Computed values

Within DFT-PBEsol, Ti2Ag2Cu2AlGa in P-4m2 (remark: doubtful: the cell and its end members may not have kept one structure) is found to have an energy of mixing from TiAgCuAl and TiAgCuGa in the F-43m structure of -2.068 meV/atom.